First-principles data

Task: estimate the HSE06 result for the (112̄0) surface of KCuTe [P6̄m2] (d_slab = 11.0 Å).
Answer: computed smallest direct gap 2.187 eV